Formula  Symmetry  Method  Remark  Result
Fe2Co5Cu3  P3m1, no. 156  SevenNet-0 (machine-learned potential)  without LO-TO splitting  highest zone-center phonon 324 cm⁻¹
Co2CuAl2  R3m, no. 160  PET-OMat-S (machine-learned potential)  -  volume 12.8 Å³ per atom